First-principles data

r2SCAN predicts that the (110) face of Al3CuRu (No. 107) (6.6 Å film) has an avg. NN distance rNN of 2.541 Å, a film thickness (nucleus to nucleus) of 4.613 Å and a shortest interatomic distance of 2.463 Å.
r2SCAN predicts that the (110) surface of ZrCd (P4/nmm) (8.7 Å film) has an avg. NN distance rNN of 3.023 Å, a film thickness (nucleus to nucleus) of 6.510 Å and a shortest interatomic distance of 3.010 Å.